α-MoTe2
functional: r2SCAN+rVV10
exfoliation energy: 23.2 meV/Å²
exfoliation energy without the dispersion term: 4.55 meV/Å²

rhombohedral bismuth tin selenide Bi2SnSe4 (R-3m, No. 166)
functional: r2SCAN+rVV10
exfoliation energy: 18.8 meV/Å²
exfoliation energy without the dispersion term: 3.99 meV/Å²

triclinic silver bismuth fluoride AgBi2F12 (P-1, No. 2)
functional: r2SCAN+D4
exfoliation energy: 16.1 meV/Å²

HfTiSe4 (P2/m)
functional: r2SCAN+rVV10
exfoliation energy: 19.7 meV/Å²
exfoliation energy without the dispersion term: 4.5 meV/Å²

3R-TaS2
functional: optB86b-vdW
exfoliation energy: 26.5 meV/Å²

trigonal lanthanum rhodium iodide LaRhI (P-3m1, No. 164)
functional: r2SCAN+rVV10
exfoliation energy: 14.06 meV/Å²

monoclinic MnGe2Se4 (C2/m, No. 12)
functional: r2SCAN+rVV10
exfoliation energy: 15.9 meV/Å²

Ga2Se3 (P-3m1)
functional: r2SCAN+rVV10
exfoliation energy: 19.2 meV/Å²

monoclinic niobium vanadium telluride NbV2Te6 (C2/m, No. 12)
functional: r2SCAN+rVV10
exfoliation energy: 25.1 meV/Å²
exfoliation energy without the dispersion term: 7.63 meV/Å²

rhombohedral barium oxide Ba4O3 (R-3m, No. 166)
functional: r2SCAN+rVV10
exfoliation energy: 68.2 meV/Å²

1T-ZrTe2
functional: r2SCAN+D4
exfoliation energy: 16.1 meV/Å²
exfoliation energy without the dispersion term: 6.02 meV/Å²

rhombohedral Bi3SbTe6 (R-3m, No. 166)
functional: r2SCAN+rVV10
exfoliation energy: 19.3 meV/Å²